Relaxed structures from a DFT study of the ligand transfer F* + AlH(CH3)2 → H* + AlF(CH3)2, which hands H to a top Al atom (originally bonded to 2 O and 2 F) on fluorinated α-Al2O3(0001), with 10.2 F per nm²

They can include metastable forms and reference structures, such as a clean host or a free molecule. Learned potentials proposed many of the starting structures, and made any amorphous part.

A slab (Al57C2F28H7O70), relaxed in r2SCAN+rVV10 with the first 42 atoms held:
164
Lattice="12.5758 0 0 -6.2879 10.891 0 0 0 27.5" pbc="T T F"
F 8.126 1.446 6.001
F 3.639 3.002 6.001
F -0.848 4.56 6
F 7.23 6.113 6.001
F 2.74 7.672 6
F -1.755 9.225 6
F 6.331 10.783 6
Al 0.031 0.167 7.603
Al 8.114 1.724 7.604
Al 3.624 3.28 7.603
Al -0.867 4.836 7.604
Al 7.217 6.391 7.604
Al 2.726 7.947 7.604
Al -1.766 9.503 7.603
F 8.436 0.029 8.319
F 3.944 1.584 8.319
F -0.547 3.14 8.318
F 7.538 4.697 8.318
F 3.046 6.253 8.318
F -1.445 7.808 8.318
F 6.639 9.364 8.318
O 11.106 0.622 8.385
O 1.325 1.072 8.357
O 6.614 2.178 8.385
O 9.409 2.628 8.357
O 2.123 3.734 8.385
O 4.918 4.184 8.357
O -2.368 5.29 8.385
O 0.427 5.74 8.357
O 5.716 6.846 8.385
O -4.065 7.295 8.357
O 1.225 8.402 8.385
O 4.02 8.852 8.357
O -3.267 9.957 8.384
O -0.472 10.407 8.357
Al 5.508 1.033 9.221
Al 1.017 2.589 9.221
Al 9.102 4.145 9.221
Al 4.61 5.701 9.221
Al 0.118 7.257 9.221
Al -4.372 8.813 9.221
Al 3.712 10.369 9.221
Al 2.664 0.471 9.542
Al 10.746 2.026 9.543
Al 6.255 3.581 9.543
Al 1.765 5.137 9.542
Al -2.728 6.693 9.543
Al 5.358 8.249 9.542
Al 0.866 9.806 9.541
O 4.29 0.108 10.466
O 6.814 0.523 10.486
O 9.61 0.9 10.469
O -0.203 1.666 10.469
O 2.32 2.083 10.486
O 5.12 2.456 10.464
O 7.883 3.223 10.467
O 10.406 3.637 10.488
O 0.627 4.012 10.467
O 3.389 4.781 10.464
O 5.916 5.196 10.486
O 8.712 5.568 10.47
O -1.101 6.333 10.468
O 1.423 6.749 10.488
O 4.221 7.125 10.468
O 6.984 7.889 10.469
O -3.068 8.305 10.488
O -0.27 8.679 10.466
O 2.494 9.445 10.469
O 5.017 9.861 10.489
O -4.762 10.235 10.467
Al 0.016 0.011 11.295
Al 8.096 1.567 11.297
Al 3.609 3.124 11.295
Al -0.885 4.676 11.294
Al 7.2 6.231 11.298
Al 2.71 7.79 11.295
Al -1.78 9.346 11.292
Al 5.377 1.032 11.824
Al 0.888 2.587 11.82
Al 8.961 4.141 11.825
Al 4.479 5.699 11.818
Al -0.013 7.253 11.819
Al -4.505 8.809 11.819
Al 3.58 10.366 11.821
O 11.154 0.514 12.632
O 3.86 1.696 12.632
O 6.67 2.067 12.62
O 2.171 3.625 12.63
O 4.692 4.051 12.635
O -2.323 5.181 12.632
O 5.762 6.741 12.631
O -1.527 7.919 12.646
O 1.275 8.293 12.627
O -3.22 9.851 12.628
O 8.359 0.137 12.656
O 1.102 0.93 12.651
O 9.189 2.486 12.652
O -0.625 3.251 12.654
O 7.451 4.802 12.66
O 0.204 5.597 12.652
O 2.969 6.364 12.652
O 8.288 7.152 12.652
O 3.799 8.71 12.654
O 6.562 9.475 12.655
O -0.694 10.265 12.651
Al 2.738 0.579 13.573
Al 10.812 2.127 13.579
Al 6.297 3.664 13.604
Al 1.835 5.233 13.575
Al -2.66 6.794 13.575
Al 5.425 8.35 13.579
Al 0.933 9.905 13.58
Al 12.462 0.008 13.889
Al 7.958 1.565 13.89
Al 3.498 3.112 13.892
Al -1.014 4.675 13.889
Al 7.067 6.224 13.889
Al 2.579 7.781 13.887
Al -1.916 9.345 13.884
O 6.87 0.422 14.745
O 2.373 1.978 14.729
F 5.066 2.6 14.72
O 10.457 3.535 14.739
O 5.961 5.096 14.742
O 1.471 6.641 14.733
O -3.018 8.2 14.732
O 5.064 9.758 14.739
F 9.536 1.014 14.806
O -0.422 1.523 14.766
O 7.667 3.077 14.766
F 0.548 4.124 14.816
O 3.166 4.631 14.759
F 8.635 5.682 14.814
O -1.322 6.19 14.763
F 4.141 7.233 14.819
O 6.764 7.744 14.765
F -0.34 8.779 14.778
O 2.271 9.294 14.763
F -4.843 10.348 14.812
O -2.226 10.865 14.757
Al 0.876 2.43 15.506
Al 8.953 3.989 15.51
Al 4.457 5.533 15.514
Al -0.028 7.1 15.509
Al -4.518 8.657 15.506
Al 3.558 10.212 15.505
Al 5.392 0.693 15.658
H 5.253 1.716 16.949
F -0.729 10.319 16.941
F 0.898 2.662 17.122
F 8.914 4.227 17.124
F 4.439 5.742 17.132
F -0.034 7.341 17.123
F -4.51 8.931 17.116
F 3.509 10.481 17.115
H 2.827 0.303 18.28
Al 5.369 0.545 18.379
H 7.883 1.026 18.444
C 3.573 0.421 19.07
C 7.094 0.858 19.181
H 3.297 1.308 19.646
H -2.828 10.451 19.735
H 1.118 10.885 19.777
H 7.083 1.721 19.851

A slab (Al57C2F28H7O70), relaxed in r2SCAN+rVV10 with the first 42 atoms held:
164
Lattice="12.5758 0 0 -6.2879 10.891 0 0 0 27.5" pbc="T T F"
F 8.126 1.446 6.001
F 3.639 3.002 6.001
F -0.848 4.56 6
F 7.23 6.113 6.001
F 2.74 7.672 6
F -1.755 9.225 6
F 6.331 10.783 6
Al 0.031 0.167 7.603
Al 8.114 1.724 7.604
Al 3.624 3.28 7.603
Al -0.867 4.836 7.604
Al 7.217 6.391 7.604
Al 2.726 7.947 7.604
Al -1.766 9.503 7.603
F 8.436 0.029 8.319
F 3.944 1.584 8.319
F -0.547 3.14 8.318
F 7.538 4.697 8.318
F 3.046 6.253 8.318
F -1.445 7.808 8.318
F 6.639 9.364 8.318
O 11.106 0.622 8.385
O 1.325 1.072 8.357
O 6.614 2.178 8.385
O 9.409 2.628 8.357
O 2.123 3.734 8.385
O 4.918 4.184 8.357
O -2.368 5.29 8.385
O 0.427 5.74 8.357
O 5.716 6.846 8.385
O -4.065 7.295 8.357
O 1.225 8.402 8.385
O 4.02 8.852 8.357
O -3.267 9.957 8.384
O -0.472 10.407 8.357
Al 5.508 1.033 9.221
Al 1.017 2.589 9.221
Al 9.102 4.145 9.221
Al 4.61 5.701 9.221
Al 0.118 7.257 9.221
Al -4.372 8.813 9.221
Al 3.712 10.369 9.221
Al 2.663 0.471 9.541
Al 10.748 2.027 9.542
Al 6.255 3.582 9.544
Al 1.764 5.137 9.543
Al -2.727 6.693 9.542
Al 5.356 8.249 9.543
Al 0.866 9.805 9.543
O 4.29 0.109 10.468
O 6.814 0.526 10.489
O 9.61 0.9 10.467
O -0.202 1.664 10.466
O 2.323 2.079 10.486
O 5.118 2.455 10.468
O 7.882 3.222 10.468
O 10.405 3.639 10.485
O 0.628 4.011 10.464
O 3.392 4.779 10.467
O 5.915 5.193 10.488
O 8.712 5.568 10.467
O -1.103 6.336 10.464
O 1.425 6.751 10.485
O 4.22 7.123 10.47
O 6.984 7.889 10.469
O -3.068 8.305 10.488
O -0.271 8.68 10.468
O 2.493 9.445 10.47
O 5.016 9.861 10.488
O -4.761 10.235 10.467
Al 0.016 0.011 11.292
Al 8.1 1.567 11.294
Al 3.604 3.122 11.297
Al -0.883 4.679 11.296
Al 7.2 6.232 11.294
Al 2.708 7.786 11.298
Al -1.782 9.345 11.295
Al 5.376 1.031 11.82
Al 0.885 2.589 11.824
Al 8.973 4.144 11.82
Al 4.47 5.697 11.826
Al -0.013 7.253 11.818
Al -4.504 8.81 11.82
Al 3.58 10.364 11.819
O 11.152 0.517 12.628
O 6.663 2.069 12.63
O 9.187 2.486 12.65
O -0.634 3.252 12.631
O 2.181 3.623 12.618
O -2.32 5.182 12.632
O 0.201 5.606 12.636
O 5.762 6.738 12.631
O 1.271 8.294 12.63
O 6.558 9.476 12.649
O -3.217 9.85 12.629
O 8.358 0.139 12.653
O 1.103 0.932 12.653
O 3.868 1.693 12.655
O 4.699 4.041 12.651
O 7.46 4.808 12.652
O 2.959 6.356 12.661
O 8.289 7.153 12.652
O -1.524 7.92 12.652
O 3.797 8.707 12.651
O -0.693 10.265 12.652
Al 2.73 0.572 13.581
Al 10.82 2.137 13.571
Al 6.322 3.682 13.577
Al 1.806 5.217 13.607
Al -2.655 6.788 13.577
Al 5.423 8.351 13.577
Al 0.934 9.904 13.577
Al 12.454 0.013 13.884
Al 7.97 1.562 13.888
Al 3.472 3.123 13.889
Al -0.992 4.668 13.894
Al 7.072 6.231 13.888
Al 2.575 7.777 13.89
Al -1.912 9.338 13.889
O 6.862 0.419 14.736
O 2.382 1.982 14.746
O 10.456 3.535 14.732
F 0.577 4.14 14.71
O 5.968 5.089 14.736
O 1.469 6.649 14.745
O -3.02 8.198 14.736
O 5.066 9.758 14.734
F 9.528 1.011 14.813
O -0.431 1.535 14.758
F 5.047 2.57 14.804
O 7.661 3.076 14.762
O 3.179 4.634 14.767
F 8.633 5.68 14.814
O -1.323 6.187 14.763
F 4.145 7.237 14.815
O 6.762 7.746 14.764
F -0.35 8.79 14.812
O 2.272 9.297 14.761
F -4.833 10.343 14.782
O -2.219 10.852 14.765
Al 5.36 0.877 15.506
Al 8.955 3.986 15.507
Al 4.467 5.542 15.512
Al -0.033 7.093 15.518
Al -4.521 8.659 15.507
Al 3.562 10.21 15.507
Al 0.904 2.245 15.658
H 1.051 1.067 16.877
F 0.777 3.345 17.024
F 5.337 1.148 17.115
F 8.95 4.218 17.121
F 4.456 5.772 17.127
F -0.053 7.351 17.128
F -4.544 8.945 17.114
F 3.551 10.471 17.118
H 10.917 1.783 18.284
Al 0.89 2.01 18.364
H 3.426 2.365 18.494
C -0.894 1.784 19.064
C 2.624 2.14 19.2
H 11.571 0.843 19.609
H 2.897 1.203 19.693
H -1.144 2.589 19.76
H 2.637 2.918 19.968

A slab (Al57C2F28H7O70), relaxed in r2SCAN+rVV10 with the first 42 atoms held:
164
Lattice="12.5758 0 0 -6.2879 10.891 0 0 0 27.5" pbc="T T F"
F 8.126 1.446 6.001
F 3.639 3.002 6.001
F -0.848 4.56 6
F 7.23 6.113 6.001
F 2.74 7.672 6
F -1.755 9.225 6
F 6.331 10.783 6
Al 0.031 0.167 7.603
Al 8.114 1.724 7.604
Al 3.624 3.28 7.603
Al -0.867 4.836 7.604
Al 7.217 6.391 7.604
Al 2.726 7.947 7.604
Al -1.766 9.503 7.603
F 8.436 0.029 8.319
F 3.944 1.584 8.319
F -0.547 3.14 8.318
F 7.538 4.697 8.318
F 3.046 6.253 8.318
F -1.445 7.808 8.318
F 6.639 9.364 8.318
O 11.106 0.622 8.385
O 1.325 1.072 8.357
O 6.614 2.178 8.385
O 9.409 2.628 8.357
O 2.123 3.734 8.385
O 4.918 4.184 8.357
O -2.368 5.29 8.385
O 0.427 5.74 8.357
O 5.716 6.846 8.385
O -4.065 7.295 8.357
O 1.225 8.402 8.385
O 4.02 8.852 8.357
O -3.267 9.957 8.384
O -0.472 10.407 8.357
Al 5.508 1.033 9.221
Al 1.017 2.589 9.221
Al 9.102 4.145 9.221
Al 4.61 5.701 9.221
Al 0.118 7.257 9.221
Al -4.372 8.813 9.221
Al 3.712 10.369 9.221
Al 2.66 0.468 9.543
Al 10.749 2.026 9.54
Al 6.257 3.584 9.541
Al 1.766 5.141 9.542
Al -2.729 6.692 9.545
Al 5.356 8.248 9.546
Al 0.868 9.804 9.541
O 4.289 0.107 10.47
O 6.811 0.526 10.49
O 9.61 0.903 10.466
O -0.2 1.666 10.467
O 2.324 2.082 10.487
O 5.121 2.453 10.467
O 7.882 3.221 10.469
O 10.407 3.638 10.487
O 0.629 4.012 10.465
O 3.391 4.776 10.465
O 5.917 5.19 10.489
O 8.709 5.566 10.471
O -1.1 6.334 10.468
O 1.424 6.752 10.487
O 4.222 7.122 10.467
O 6.983 7.89 10.47
O -3.068 8.303 10.488
O -0.27 8.681 10.469
O 2.488 9.451 10.46
O 5.019 9.865 10.48
O -4.762 10.234 10.472
Al 0.012 0.006 11.296
Al 8.1 1.566 11.29
Al 3.611 3.125 11.283
Al -0.88 4.679 11.292
Al 7.195 6.236 11.31
Al 2.713 7.795 11.304
Al -1.784 9.338 11.292
Al 5.377 1.027 11.813
Al 0.885 2.587 11.814
Al 8.97 4.146 11.817
Al 4.477 5.702 11.833
Al -0.004 7.251 11.822
Al -4.521 8.804 11.831
Al 3.582 10.367 11.814
O 8.355 0.143 12.649
O 11.154 0.521 12.623
O 1.103 0.93 12.646
O 3.862 1.683 12.65
O 6.664 2.064 12.633
O 9.189 2.488 12.648
O -0.623 3.253 12.646
O 2.168 3.628 12.629
O 4.695 4.034 12.646
O -2.319 5.183 12.627
O 2.963 6.36 12.642
O 5.774 6.726 12.631
O 1.275 8.289 12.634
O 3.791 8.731 12.621
O -3.22 9.847 12.636
O 7.462 4.802 12.662
O 0.209 5.596 12.653
O 8.288 7.152 12.655
O -1.523 7.917 12.651
O 6.547 9.468 12.665
O -0.693 10.269 12.664
Al 2.716 0.562 13.57
Al 10.82 2.127 13.571
Al 6.33 3.681 13.569
Al 1.854 5.249 13.599
Al -2.669 6.79 13.575
Al 5.382 8.328 13.633
Al 0.948 9.89 13.569
Al 12.455 0.001 13.884
Al 7.988 1.559 13.88
Al 3.463 3.12 13.864
Al -1.006 4.68 13.88
Al 7.034 6.223 13.919
Al 2.615 7.779 13.91
Al -1.909 9.328 13.884
O 2.382 1.967 14.739
F 5.058 2.53 14.746
O 10.463 3.534 14.726
O 1.476 6.646 14.741
F 4.176 7.353 14.685
O -3.012 8.197 14.737
O 6.88 0.415 14.753
F 9.541 1.015 14.797
O -0.415 1.527 14.75
O 7.667 3.058 14.774
F 0.555 4.127 14.803
O 3.181 4.609 14.785
O 5.967 5.048 14.769
F 8.635 5.678 14.805
O -1.321 6.188 14.762
O 6.777 7.748 14.777
F -0.347 8.795 14.807
O 2.266 9.309 14.758
O 5.069 9.785 14.755
F -4.827 10.355 14.799
O -2.222 10.839 14.787
Al 5.365 0.884 15.421
Al 0.872 2.438 15.493
Al 8.963 3.991 15.494
Al -0.025 7.097 15.508
Al -4.512 8.656 15.512
Al 3.56 10.201 15.522
Al 4.528 5.157 15.81
H 4.681 3.795 16.805
F 4.383 6.287 16.999
F 5.323 1.334 17.062
F 0.848 2.711 17.101
F 8.961 4.266 17.103
F -0.066 7.383 17.114
F -4.476 8.963 17.115
F 3.475 10.524 17.12
Al 4.95 2.839 18.211
H 2.696 1.635 18.5
H 7.503 2.843 18.539
C 3.272 2.384 19.046
C 6.638 3.301 19.021
H 6.819 4.379 19.016
H 2.617 3.25 19.164
H 3.462 1.984 20.046
H 6.641 2.981 20.067

A slab (Al57C2F28H7O70), relaxed in r2SCAN+rVV10 with the first 42 atoms held:
164
Lattice="12.5758 0 0 -6.2879 10.891 0 0 0 27.5" pbc="T T F"
F 8.126 1.446 6.001
F 3.639 3.002 6.001
F -0.848 4.56 6
F 7.23 6.113 6.001
F 2.74 7.672 6
F -1.755 9.225 6
F 6.331 10.783 6
Al 0.031 0.167 7.603
Al 8.114 1.724 7.604
Al 3.624 3.28 7.603
Al -0.867 4.836 7.604
Al 7.217 6.391 7.604
Al 2.726 7.947 7.604
Al -1.766 9.503 7.603
F 8.436 0.029 8.319
F 3.944 1.584 8.319
F -0.547 3.14 8.318
F 7.538 4.697 8.318
F 3.046 6.253 8.318
F -1.445 7.808 8.318
F 6.639 9.364 8.318
O 11.106 0.622 8.385
O 1.325 1.072 8.357
O 6.614 2.178 8.385
O 9.409 2.628 8.357
O 2.123 3.734 8.385
O 4.918 4.184 8.357
O -2.368 5.29 8.385
O 0.427 5.74 8.357
O 5.716 6.846 8.385
O -4.065 7.295 8.357
O 1.225 8.402 8.385
O 4.02 8.852 8.357
O -3.267 9.957 8.384
O -0.472 10.407 8.357
Al 5.508 1.033 9.221
Al 1.017 2.589 9.221
Al 9.102 4.145 9.221
Al 4.61 5.701 9.221
Al 0.118 7.257 9.221
Al -4.372 8.813 9.221
Al 3.712 10.369 9.221
Al 2.663 0.471 9.542
Al 10.746 2.026 9.543
Al 6.255 3.581 9.543
Al 1.765 5.137 9.542
Al -2.728 6.693 9.543
Al 5.358 8.249 9.542
Al 0.866 9.806 9.541
O 4.29 0.109 10.466
O 6.814 0.523 10.487
O 9.61 0.9 10.469
O -0.203 1.666 10.469
O 2.32 2.083 10.486
O 5.119 2.456 10.464
O 7.883 3.223 10.467
O 10.406 3.637 10.488
O 0.627 4.012 10.467
O 3.389 4.781 10.464
O 5.916 5.196 10.486
O 8.712 5.568 10.47
O -1.101 6.332 10.469
O 1.423 6.749 10.489
O 4.221 7.125 10.468
O 6.984 7.889 10.47
O -3.068 8.305 10.488
O -0.27 8.679 10.466
O 2.494 9.445 10.469
O 5.017 9.861 10.489
O -4.762 10.235 10.467
Al 0.016 0.011 11.295
Al 8.096 1.567 11.298
Al 3.609 3.124 11.295
Al -0.885 4.676 11.295
Al 7.2 6.231 11.298
Al 2.709 7.79 11.294
Al -1.78 9.346 11.292
Al 5.377 1.032 11.824
Al 0.888 2.587 11.82
Al 8.961 4.141 11.825
Al 4.479 5.699 11.817
Al -0.013 7.253 11.819
Al -4.505 8.809 11.819
Al 3.579 10.366 11.821
O 11.154 0.514 12.632
O 3.86 1.696 12.633
O 6.671 2.067 12.619
O 2.171 3.625 12.63
O 4.692 4.051 12.635
O -2.323 5.181 12.632
O 5.762 6.741 12.631
O -1.527 7.918 12.647
O 1.274 8.293 12.627
O -3.22 9.851 12.628
O 8.359 0.137 12.656
O 1.102 0.93 12.651
O 9.189 2.486 12.653
O -0.625 3.251 12.655
O 7.451 4.802 12.661
O 0.203 5.597 12.652
O 2.968 6.364 12.652
O 8.288 7.152 12.652
O 3.799 8.71 12.654
O 6.562 9.475 12.654
O -0.694 10.265 12.651
Al 2.739 0.579 13.573
Al 10.812 2.127 13.58
Al 6.297 3.664 13.605
Al 1.835 5.233 13.575
Al -2.66 6.794 13.575
Al 5.425 8.35 13.579
Al 0.933 9.905 13.579
Al 12.462 0.008 13.889
Al 7.958 1.565 13.891
Al 3.498 3.113 13.891
Al -1.014 4.675 13.89
Al 7.067 6.224 13.889
Al 2.579 7.781 13.887
Al -1.916 9.345 13.884
O 6.87 0.422 14.746
O 2.374 1.978 14.73
F 5.066 2.601 14.718
O 10.456 3.534 14.74
O 5.961 5.097 14.742
O 1.471 6.641 14.733
O -3.018 8.2 14.733
O 5.065 9.757 14.739
F 9.536 1.014 14.807
O -0.422 1.522 14.766
O 7.666 3.077 14.767
F 0.548 4.123 14.816
O 3.166 4.631 14.759
F 8.635 5.682 14.814
O -1.322 6.19 14.764
F 4.141 7.233 14.82
O 6.764 7.745 14.765
F -0.341 8.78 14.78
O 2.271 9.294 14.763
F -4.843 10.349 14.811
O -2.226 10.863 14.758
Al 0.877 2.43 15.507
Al 8.952 3.988 15.511
Al 4.456 5.534 15.514
Al -0.028 7.101 15.51
Al -4.518 8.657 15.506
Al 3.559 10.211 15.505
Al 5.391 0.692 15.659
H 5.239 1.723 16.941
F -0.723 10.329 16.95
F 0.9 2.663 17.122
F 8.915 4.228 17.125
F 4.438 5.742 17.132
F -0.03 7.342 17.123
F -4.51 8.935 17.115
F 3.508 10.477 17.115
H 2.844 0.246 18.322
Al 5.379 0.571 18.379
H 7.922 0.841 18.432
C 3.595 0.423 19.097
C 7.104 0.956 19.148
H 7.148 1.979 19.531
H 3.297 1.324 19.639
H -2.768 10.479 19.8
H 7.327 0.292 19.988

A slab (Al57C2F28H7O70), relaxed in r2SCAN+rVV10 with the first 42 atoms held:
164
Lattice="12.5758 0 0 -6.2879 10.891 0 0 0 27.5" pbc="T T F"
F 8.126 1.446 6.001
F 3.639 3.002 6.001
F -0.848 4.56 6
F 7.23 6.113 6.001
F 2.74 7.672 6
F -1.755 9.225 6
F 6.331 10.783 6
Al 0.031 0.167 7.603
Al 8.114 1.724 7.604
Al 3.624 3.28 7.603
Al -0.867 4.836 7.604
Al 7.217 6.391 7.604
Al 2.726 7.947 7.604
Al -1.766 9.503 7.603
F 8.436 0.029 8.319
F 3.944 1.584 8.319
F -0.547 3.14 8.318
F 7.538 4.697 8.318
F 3.046 6.253 8.318
F -1.445 7.808 8.318
F 6.639 9.364 8.318
O 11.106 0.622 8.385
O 1.325 1.072 8.357
O 6.614 2.178 8.385
O 9.409 2.628 8.357
O 2.123 3.734 8.385
O 4.918 4.184 8.357
O -2.368 5.29 8.385
O 0.427 5.74 8.357
O 5.716 6.846 8.385
O -4.065 7.295 8.357
O 1.225 8.402 8.385
O 4.02 8.852 8.357
O -3.267 9.957 8.384
O -0.472 10.407 8.357
Al 5.508 1.033 9.221
Al 1.017 2.589 9.221
Al 9.102 4.145 9.221
Al 4.61 5.701 9.221
Al 0.118 7.257 9.221
Al -4.372 8.813 9.221
Al 3.712 10.369 9.221
Al 2.663 0.469 9.542
Al 10.747 2.026 9.541
Al 6.256 3.582 9.543
Al 1.763 5.138 9.544
Al -2.727 6.693 9.543
Al 5.358 8.249 9.542
Al 0.865 9.804 9.543
O 4.289 0.109 10.469
O 6.813 0.526 10.488
O 9.611 0.9 10.467
O -0.202 1.665 10.468
O 2.322 2.082 10.489
O 5.119 2.456 10.467
O 7.883 3.22 10.466
O 10.408 3.635 10.486
O 0.627 4.011 10.468
O 3.39 4.778 10.469
O 5.913 5.195 10.485
O 8.713 5.567 10.464
O -1.099 6.335 10.467
O 1.424 6.749 10.488
O 4.22 7.124 10.467
O 6.982 7.892 10.464
O -3.067 8.307 10.485
O -0.271 8.679 10.47
O 2.492 9.445 10.469
O 5.016 9.861 10.488
O -4.762 10.236 10.467
Al 0.015 0.01 11.295
Al 8.101 1.567 11.292
Al 3.609 3.123 11.294
Al -0.887 4.678 11.296
Al 7.202 6.235 11.296
Al 2.709 7.788 11.294
Al -1.783 9.342 11.298
Al 5.376 1.029 11.819
Al 0.885 2.587 11.82
Al 8.97 4.145 11.824
Al 4.481 5.7 11.82
Al -0.021 7.253 11.825
Al -4.504 8.809 11.818
Al 3.58 10.366 11.82
O 8.355 0.141 12.648
O 11.155 0.514 12.629
O 6.66 2.072 12.628
O 2.172 3.625 12.63
O 4.696 4.041 12.65
O 7.451 4.808 12.631
O -2.31 5.179 12.618
O 5.764 6.737 12.632
O 8.285 7.162 12.636
O 1.271 8.294 12.631
O -3.22 9.85 12.63
O 1.104 0.93 12.652
O 3.867 1.695 12.653
O 9.187 2.488 12.652
O -0.623 3.249 12.655
O 0.208 5.597 12.651
O 2.969 6.364 12.653
O -1.532 7.912 12.661
O 3.798 8.709 12.652
O 6.56 9.476 12.652
O -0.694 10.263 12.651
Al 2.73 0.568 13.578
Al 10.815 2.128 13.581
Al 6.329 3.693 13.572
Al 1.831 5.238 13.577
Al -2.685 6.773 13.606
Al 5.429 8.344 13.578
Al 0.932 9.907 13.576
Al 12.46 0.004 13.888
Al 7.963 1.569 13.884
Al 3.479 3.117 13.888
Al -1.02 4.679 13.889
Al 7.092 6.224 13.894
Al 2.58 7.787 13.888
Al -1.916 9.332 13.89
O 6.863 0.423 14.734
O 2.371 1.975 14.737
O 10.466 3.539 14.745
O 5.964 5.091 14.732
F 8.662 5.695 14.71
O 1.476 6.645 14.736
O -3.022 8.204 14.745
O 5.064 9.754 14.737
F 9.539 1.008 14.781
O -0.423 1.517 14.766
F 5.037 2.567 14.813
O 7.653 3.09 14.758
F 0.555 4.125 14.805
O 3.17 4.632 14.762
O -1.313 6.19 14.767
F 4.141 7.235 14.816
O 6.762 7.742 14.763
F -0.347 8.793 14.815
O 2.271 9.302 14.764
F -4.84 10.346 14.811
O -2.219 10.853 14.762
Al 5.359 0.874 15.507
Al 0.868 2.433 15.506
Al 4.464 5.541 15.507
Al -0.024 7.099 15.512
Al -4.525 8.648 15.518
Al 3.563 10.215 15.507
Al 8.987 3.802 15.658
H 9.139 2.624 16.875
F 8.857 4.9 17.024
F 5.355 1.136 17.117
F 0.844 2.703 17.115
F 4.462 5.77 17.122
F -0.035 7.333 17.126
F -4.547 8.907 17.128
F 3.536 10.504 17.114
H 6.439 3.316 18.307
Al 8.987 3.565 18.363
H -1.065 3.997 18.478
C 7.211 3.329 19.08
C -1.847 3.7 19.181
H 7.113 2.391 19.633
H -1.534 2.743 19.607
H 6.96 4.137 19.772
H -1.845 4.428 19.997

A slab (Al57C2F28H7O70), relaxed in r2SCAN+rVV10 with the first 42 atoms held:
164
Lattice="12.5758 0 0 -6.2879 10.891 0 0 0 27.5" pbc="T T F"
F 8.126 1.446 6.001
F 3.639 3.002 6.001
F -0.848 4.56 6
F 7.23 6.113 6.001
F 2.74 7.672 6
F -1.755 9.225 6
F 6.331 10.783 6
Al 0.031 0.167 7.603
Al 8.114 1.724 7.604
Al 3.624 3.28 7.603
Al -0.867 4.836 7.604
Al 7.217 6.391 7.604
Al 2.726 7.947 7.604
Al -1.766 9.503 7.603
F 8.436 0.029 8.319
F 3.944 1.584 8.319
F -0.547 3.14 8.318
F 7.538 4.697 8.318
F 3.046 6.253 8.318
F -1.445 7.808 8.318
F 6.639 9.364 8.318
O 11.106 0.622 8.385
O 1.325 1.072 8.357
O 6.614 2.178 8.385
O 9.409 2.628 8.357
O 2.123 3.734 8.385
O 4.918 4.184 8.357
O -2.368 5.29 8.385
O 0.427 5.74 8.357
O 5.716 6.846 8.385
O -4.065 7.295 8.357
O 1.225 8.402 8.385
O 4.02 8.852 8.357
O -3.267 9.957 8.384
O -0.472 10.407 8.357
Al 5.508 1.033 9.221
Al 1.017 2.589 9.221
Al 9.102 4.145 9.221
Al 4.61 5.701 9.221
Al 0.118 7.257 9.221
Al -4.372 8.813 9.221
Al 3.712 10.369 9.221
Al 2.661 0.468 9.542
Al 10.749 2.026 9.54
Al 6.257 3.584 9.542
Al 1.766 5.141 9.542
Al -2.73 6.692 9.545
Al 5.356 8.248 9.546
Al 0.867 9.804 9.541
O 4.289 0.107 10.47
O 6.81 0.526 10.49
O 9.61 0.903 10.466
O -0.2 1.666 10.466
O 2.324 2.082 10.487
O 5.121 2.453 10.467
O 7.882 3.221 10.469
O 10.407 3.638 10.487
O 0.629 4.012 10.465
O 3.391 4.776 10.465
O 5.917 5.19 10.489
O 8.709 5.566 10.471
O -1.1 6.334 10.468
O 1.424 6.753 10.487
O 4.222 7.121 10.467
O 6.984 7.889 10.47
O -3.068 8.303 10.488
O -0.271 8.681 10.47
O 2.488 9.451 10.46
O 5.019 9.865 10.48
O -4.761 10.234 10.471
Al 0.012 0.005 11.294
Al 8.1 1.566 11.29
Al 3.611 3.125 11.284
Al -0.88 4.679 11.292
Al 7.195 6.235 11.311
Al 2.713 7.795 11.304
Al -1.784 9.339 11.293
Al 5.377 1.027 11.813
Al 0.885 2.587 11.814
Al 8.97 4.146 11.818
Al 4.477 5.701 11.833
Al -0.005 7.251 11.823
Al -4.52 8.804 11.831
Al 3.581 10.367 11.813
O 11.154 0.521 12.62
O 1.103 0.93 12.644
O 6.664 2.063 12.635
O 9.188 2.487 12.649
O -0.623 3.253 12.645
O 2.168 3.627 12.629
O 4.695 4.033 12.646
O -2.319 5.183 12.628
O 2.962 6.36 12.641
O 5.774 6.726 12.631
O 1.275 8.289 12.635
O 3.79 8.731 12.619
O -3.219 9.847 12.635
O 8.355 0.143 12.65
O 3.861 1.683 12.65
O 7.462 4.802 12.663
O 0.209 5.596 12.653
O 8.288 7.151 12.656
O -1.523 7.917 12.652
O 6.548 9.468 12.662
O -0.693 10.27 12.665
Al 2.716 0.562 13.57
Al 10.82 2.126 13.57
Al 6.329 3.681 13.57
Al 1.853 5.249 13.598
Al -2.67 6.79 13.577
Al 5.383 8.328 13.63
Al 0.948 9.89 13.571
Al 12.456 0.001 13.881
Al 7.988 1.558 13.882
Al 3.462 3.12 13.865
Al -1.006 4.68 13.88
Al 7.034 6.223 13.92
Al 2.616 7.778 13.91
Al -1.909 9.328 13.885
O -0.416 1.525 14.748
O 2.381 1.966 14.74
F 5.058 2.531 14.746
O 10.464 3.533 14.724
O 1.475 6.646 14.74
F 4.176 7.353 14.684
O -3.014 8.198 14.74
O 5.072 9.784 14.749
O 6.88 0.415 14.755
F 9.54 1.012 14.802
O 7.667 3.059 14.775
F 0.554 4.126 14.804
O 3.179 4.609 14.784
O 5.966 5.048 14.77
F 8.635 5.677 14.808
O -1.321 6.189 14.762
O 6.778 7.749 14.777
F -0.346 8.795 14.808
O 2.268 9.309 14.76
F -4.827 10.357 14.793
O -2.222 10.84 14.787
Al 5.365 0.885 15.423
Al 0.869 2.436 15.493
Al 8.965 3.988 15.494
Al -0.025 7.097 15.508
Al -4.515 8.662 15.512
Al 3.566 10.196 15.523
Al 4.525 5.16 15.809
H 4.672 3.796 16.801
F 4.374 6.287 16.999
F 5.324 1.339 17.063
F 0.834 2.703 17.102
F 8.972 4.251 17.105
F -0.066 7.387 17.114
F -4.49 8.993 17.11
F 3.51 10.505 17.124
Al 4.937 2.845 18.21
H 2.679 1.635 18.5
H 7.49 2.892 18.548
C 3.262 2.378 19.046
C 6.614 3.334 19.026
H 6.775 4.415 19.024
H 2.611 3.245 19.175
H 3.458 1.971 20.042
H 6.617 3.013 20.072
